Within r²SCAN and HSE06, Ca3 Cl2 Cu2 O4 (space group I4/mmm) is found to have an electronic permittivity of 4.12, an ionic permittivity of 7.82, a refractive index of 2.03, a birefringence of 0.212, a reflectance below the gap of 0.116 and an electronic polarisability of 19.3 Å³ per formula unit.

Zn2Fe3RhO8 (space group R-3m) was studied in r²SCAN+U and HSE06, where its electronic permittivity equals 5.01, its ionic permittivity equals 9.35, its refractive index equals 2.24, its birefringence equals 0.105, its reflectance below the gap equals 0.146 and its electronic polarisability equals 20.7 Å³ per formula unit.

Ca2 Ge1 Te3 (space group Immm) was studied in r²SCAN and r²SCAN+rVV10 (remark: has imaginary modes), where its electronic permittivity equals 11.6, its refractive index equals 3.41, its birefringence equals 1.029, its reflectance below the gap equals 0.299, its electronic polarisability equals 33.9 Å³ per formula unit and its highest polar longitudinal frequency equals 216 cm-1.

Within HSE06, Fe1 O6 Ru1 Sr2 (space group C2/m) is found to have an electronic permittivity of 6.28, a refractive index of 2.51, a birefringence of 0.008, a reflectance below the gap of 0.185 and an electronic polarisability of 18.4 Å³ per formula unit.

Ba3CaRhO6 (space group R-3c) was studied in PBEsol+U, where its electronic permittivity equals 5.83, its ionic permittivity equals 10.9, its refractive index equals 2.41, its birefringence equals 0.067, its reflectance below the gap equals 0.172 and its electronic polarisability equals 25.4 Å³ per formula unit.

S1 Se1 Y1 (space group Immm) was studied in r²SCAN (remark: has imaginary modes), where its electronic permittivity equals 7.09, its refractive index equals 2.66, its birefringence equals 0.337, its reflectance below the gap equals 0.206, its electronic polarisability equals 11.5 Å³ per formula unit and its highest polar longitudinal frequency equals 319 cm-1.

Sr2LaMoO6 (space group C2/m) was studied in HSE06, where its electronic permittivity equals 4.36, its refractive index equals 2.09, its birefringence equals 0.030, its reflectance below the gap equals 0.124 and its electronic polarisability equals 19.0 Å³ per formula unit.

Al1 B1 S3 (space group Cmc2_1) was studied in HSE06, where its electronic permittivity equals 5.40, its refractive index equals 2.32, its birefringence equals 0.311, its reflectance below the gap equals 0.159 and its electronic polarisability equals 11.8 Å³ per formula unit.

Bi1 Gd1 O4 (space group C2/c) was studied in r²SCAN and PBEsol, where its electronic permittivity equals 6.46, its ionic permittivity equals 13.1, its refractive index equals 2.54, its birefringence equals 0.190, its reflectance below the gap equals 0.189 and its electronic polarisability equals 12.6 Å³ per formula unit.

Within r²SCAN and r²SCAN+rVV10, DyCl3 (space group Cmcm) is found to have an electronic permittivity of 3.59, an ionic permittivity of 4.38, a refractive index of 1.89, a birefringence of 0.186, a reflectance below the gap of 0.095 and an electronic polarisability of 10.4 Å³ per formula unit.

Li1 O6 Ru1 Sr3 (space group R-3c) was studied in r²SCAN and HSE06, where its electronic permittivity equals 4.23, its ionic permittivity equals 11.3, its refractive index equals 2.06, its birefringence equals 0.010, its reflectance below the gap equals 0.120 and its electronic polarisability equals 18.4 Å³ per formula unit.

Mg2Ta2O7 (space group P-1) was studied in r²SCAN, where its electronic permittivity equals 3.68, its ionic permittivity equals 12.4, its refractive index equals 1.92, its birefringence equals 0.165, its reflectance below the gap equals 0.099 and its electronic polarisability equals 15.6 Å³ per formula unit.

Within r²SCAN, Al2 Ga1 P3 (space group Cc) is found to have an electronic permittivity of 7.97, an ionic permittivity of 2.15, a refractive index of 2.82, a birefringence of 0.002, a reflectance below the gap of 0.227 and an electronic polarisability of 20.5 Å³ per formula unit.

Al2 O9 Y4 (space group P2_1/c) was studied in HSE06, where its electronic permittivity equals 3.29, its refractive index equals 1.81, its birefringence equals 0.030, its reflectance below the gap equals 0.084 and its electronic polarisability equals 20.9 Å³ per formula unit. In the lab, Al2 O9 Y4 (phase not stated) shows a refractive index of 1.76 (sputtered film, visible range).

Within HSE06, KYO2 (space group R-3m) is found to have an electronic permittivity of 3.19, a refractive index of 1.79, a birefringence of 0.119, a reflectance below the gap of 0.080 and an electronic polarisability of 6.46 Å³ per formula unit.

VWO4 (space group I41md) was studied in r²SCAN+U and HSE06 (remark: has imaginary modes), where its electronic permittivity equals 6.03, its refractive index equals 2.46, its birefringence equals 0.079, its reflectance below the gap equals 0.177, its electronic polarisability equals 9.80 Å³ per formula unit and its highest polar longitudinal frequency equals 811 cm-1.

Ba2 Ir1 O6 Zn1 (space group Fm-3m) was studied in HSE06, where its electronic permittivity equals 5.60, its refractive index equals 2.37, its birefringence equals 0.000, its reflectance below the gap equals 0.165 and its electronic polarisability equals 19.2 Å³ per formula unit.

Ba1 P2 (space group P2_1/c) was studied in r²SCAN and r²SCAN+rVV10, where its electronic permittivity equals 9.44, its refractive index equals 3.07, its birefringence equals 0.525, its reflectance below the gap equals 0.259, its electronic polarisability equals 14.1 Å³ per formula unit and its highest polar longitudinal frequency equals 421 cm-1.

Within HSE06, Cs2 F6 Na1 V1 (space group C2/m) is found to have an electronic permittivity of 2.24, a refractive index of 1.50, a birefringence of 0.006, a reflectance below the gap of 0.039 and an electronic polarisability of 12.0 Å³ per formula unit.

Cs2CoS2 (space group Ibam) was studied in r²SCAN+rVV10 and HSE06, where its electronic permittivity equals 4.01, its ionic permittivity equals 3.55, its refractive index equals 2.00, its birefringence equals 0.223, its reflectance below the gap equals 0.111 and its electronic polarisability equals 18.3 Å³ per formula unit.

Within r²SCAN+U and HSE06, O4 Pd1 V1 (space group I4_1md) is found to have an electronic permittivity of 9.54, an ionic permittivity of 21.4, a refractive index of 3.09, a birefringence of 0.238, a reflectance below the gap of 0.261 and an electronic polarisability of 10.8 Å³ per formula unit.

Ba1 O4 Sr1 Ti1 (space group I4mm) was studied in r²SCAN, where its electronic permittivity equals 4.66, its refractive index equals 2.16, its birefringence equals 0.050, its reflectance below the gap equals 0.134, its electronic polarisability equals 13.3 Å³ per formula unit and its highest polar longitudinal frequency equals 656 cm-1.

Within HSE06, Be2 Ni1 O10 Si2 Yb2 (space group P2_1/c) is found to have an electronic permittivity of 3.37, a refractive index of 1.84, a birefringence of 0.033, a reflectance below the gap of 0.087 and an electronic polarisability of 18.0 Å³ per formula unit.

Within r²SCAN, BaGaAlO4 (space group C2) is found to have an electronic permittivity of 3.03, an ionic permittivity of 8.31, a refractive index of 1.74, a birefringence of 0.032, a reflectance below the gap of 0.073 and an electronic polarisability of 10.4 Å³ per formula unit.

Within PBEsol+U, Ba1 O16 V8 (space group P-1) is found to have an electronic permittivity of 10.5, an ionic permittivity of 40.1, a refractive index of 3.25, a birefringence of 0.521, a reflectance below the gap of 0.280 and an electronic polarisability of 52.3 Å³ per formula unit.

CaFeSn(PO4)3 (space group R3c) was studied in r²SCAN+U and HSE06, where its electronic permittivity equals 2.83, its ionic permittivity equals 5.38, its refractive index equals 1.68, its birefringence equals 0.010, its reflectance below the gap equals 0.065 and its electronic polarisability equals 21.4 Å³ per formula unit.

Fe1 Ni1 O12 Ta4 (space group Cmmm) was studied in HSE06, where its electronic permittivity equals 4.84, its refractive index equals 2.20, its birefringence equals 0.111, its reflectance below the gap equals 0.141 and its electronic polarisability equals 27.7 Å³ per formula unit.

As4 Cl2 Cu2 S3 (space group P2_1/m) was studied in r²SCAN and r²SCAN+rVV10, where its electronic permittivity equals 6.58, its ionic permittivity equals 2.28, its refractive index equals 2.57, its birefringence equals 0.227, its reflectance below the gap equals 0.193 and its electronic polarisability equals 37.8 Å³ per formula unit.

Within HSE06, La4 S4 Te3 (space group C2/m) is found to have an electronic permittivity of 6.41, a refractive index of 2.53, a birefringence of 0.228, a reflectance below the gap of 0.188 and an electronic polarisability of 54.2 Å³ per formula unit.

Within GGA-PBEsol, CaFe2O4-type BaGd2O4 is found to have an electronic permittivity of 4.73, an ionic permittivity of 17.3, a refractive index of 2.17, a birefringence of 0.051, a reflectance below the gap of 0.137 and an electronic polarisability of 14.6 Å³ per formula unit.

Bi1 Ca4 O1 P1 (space group I4mm) was studied in r²SCAN, where its electronic permittivity equals 7.47, its ionic permittivity equals 13.0, its refractive index equals 2.73, its birefringence equals 0.101, its reflectance below the gap equals 0.216 and its electronic polarisability equals 27.9 Å³ per formula unit.

I2 O1 Sr2 (space group Ibam) was studied in r²SCAN and r²SCAN+rVV10, where its electronic permittivity equals 3.72, its ionic permittivity equals 5.48, its refractive index equals 1.93, its birefringence equals 0.024, its reflectance below the gap equals 0.101 and its electronic polarisability equals 17.7 Å³ per formula unit.